Calculated properties

[r²SCAN] In2GaN3 [Cm], (130) surface (remark: may be polar): surface formation energy = 1.85 J m⁻²
[r²SCAN] BaPbGaTaO6 [F-43m], (110) face: surface formation energy = 1.04 J m⁻²
[r2SCAN+rVV10] Cd14TiTe16 [P-42m], (001) surface (remark: may be polar): surface formation energy = 0.75 J m⁻²
[r²SCAN] Cu2Ga2TeSe3 [C2], (110) face: surface formation energy = 0.44 J m⁻²
[r²SCAN] pyrochlore Er2Pt2O7, (211) face (remark: may be polar): surface formation energy = 2.24 J m⁻²
[r²SCAN] intermetallic AcSn3 [P6_3/mmc], (10-12) face: surface formation energy = 0.49 J m⁻²
[r²SCAN] CaLa2Y2W2O12 [C2/m], (10-1) face: surface formation energy = 1.14 J m⁻²
[PBEsol] ZnTa3S6 [P21/m], (101) surface (remark: perhaps lowered by a distortion): surface formation energy = 0.42 J m⁻²
[r²SCAN] Ho3Cu3AlSi2 (holmium copper aluminum silicide) [Amm2], (122) face: surface formation energy = 1.52 J m⁻²
[r²SCAN] Ag20Bi3TcOF31 [Cm], (20-1) face: surface formation energy = 0.36 J m⁻²
[r²SCAN] Sc2BeB2C [P-6m2], (10-13) face: surface formation energy = 2.32 J m⁻²
[r²SCAN] intermetallic HfPt2 [I4/mmm], (103) face: surface formation energy = 1.91 J m⁻²
[r2SCAN+rVV10] Na6Bi2O (sodium bismuth oxide) [C2/c], (111) face: surface formation energy = 0.38 J m⁻²
[r²SCAN] Ti8Ge15RuO48 [P1], (110) face: surface formation energy = 0.70 J m⁻²
[r²SCAN] Fe4SiAs2 [I4/mcm], (110) surface: surface formation energy = 0.70 J m⁻²
[r²SCAN] PtCu2Be9 [P-4m2], (113) surface: surface formation energy = 2.43 J m⁻²